{"compound": "one C atom replacing Si in the vicinity of the SiO2/4H-SiC(1-100) interface", "system": "5.5 Å into the 4H-SiC from interface 1, at a site bonded to 4 C", "method": "TASK", "remark": "one site in one model; shallow levels aren't counted", "stable charge state across the 4H-SiC band gap [e]": 0.00}